{"compound": "Nb on W's site beside N on Se's site in free-standing monolayer 2H-WSe2", "method": "rev-vdW-DF2", "lowest-energy charge state for a mid-gap Fermi level [e]": -1}